| compound | space group | system | method | remark | result |
|---|---|---|---|---|---|
| PtVNb6 | I4/mmm | - | DFT-PBEsol | - | C33 301.3 GPa; C44 57.40 GPa; ν (Hill average) 0.365; polycrystalline P-wave velocity 5.299 km s⁻¹; v_t (polycrystal) 2.440 km s⁻¹; θ_D from elastic constants 320.5 K |
| HgSnBi2 | Fm-3m | (110) surface, 5.4 Å film | WC | doubtful | work function 4.18 eV |